Simulation summary

B3LYP-D4/C-PCM run on the second transition state in the aqueous cleavage of the Ga-N bond of GaF2(H2O)-NHGa(OH)2(H2O) (a cluster model of GaN) by HCl, 3 further explicit waters, etchant at 1 mol/L, its parts already together, a path on which the metal first binds the new group; at this point: Ga-N breaks and H transfer finished: Ga-N distance (bond to the leaving group) = 2.843 Å, magnitude of the imaginary frequency = 182 cm-1